Calculated properties

| formula | system | method | remark | result |
|---|---|---|---|---|
| α-cristobalite SiO2 (101) with silanol number αOH = 4.9 nm⁻² (single silanols) | O atom (in a molecule with no bond to the surface; bonded to C and Si; accepting an H bond from O) of intact adsorbed SiMe3(OEt), adsorbed at an areal density of 0.61/nm² | r2SCAN ΔSCF on r2SCAN+rVV10 geometries | its lab check passed, but had no case like this | core-level O 1s binding energy (from the vacuum level of the adsorbate-free surface, calibrated to one measured line) 537.76 eV; core-level O 1s binding-energy shift (relative to the substrate's own line) -0.22 eV; initial-state part of the O 1s shift (relative to the substrate's own line) -0.07 eV; final-state (screening) part of the O 1s shift (relative to the substrate's own line) -0.15 eV |
| hydroxylated monoclinic HfO2(-111), with 2.3 terminal OH and 2.3 bridging OH per nm² | surface O atom (bonded to Hf, and to Hf of the adsorbate; accepting an H bond from O; level with the adsorbate-free surface's top heavy atom) beside the adsorbed product of the step O-Hf(NMe2)3* + H2O → O-Hf(NMe2)2(OH)* + HNMe2 (earlier: Hf(NMe2)4 binds at O-H and loses NMe2 as HNMe2), coverage 0.76 per nm² | PBEsol ΔSCF on r2SCAN+rVV10 geometries | its lab check passed, but had no case like this; the product may have lower forms | core-level O 1s binding energy (from the vacuum level of the adsorbate-free surface, calibrated to one measured line) 535.09 eV; core-level O 1s binding-energy shift (relative to the substrate's own line) -0.25 eV |
| hydroxylated α-Al2O3(0001) termination with 15.3 μ-OH/nm² | surface O atom (bonded to H and 2 Al, and to Si of the adsorbate; donating 2 H bonds to O; 0.1 Å above the adsorbate-free surface's top heavy atom; one of 2 alike) beside the adsorbed product of the step O-H* + Si2Cl6 → O-Si(SiCl3)Cl2* + HCl (SiCl3 = trichlorosilyl), adsorbed at an areal density of 0.73/nm² | PBEsol ΔSCF on r2SCAN+rVV10 geometries | its lab check passed, but had no case like this; the product may have lower forms | core-level O 1s binding energy (from the vacuum level of the adsorbate-free surface, calibrated to one measured line) 536.34 eV; core-level O 1s binding-energy shift (relative to the substrate's own line) 2.00 eV |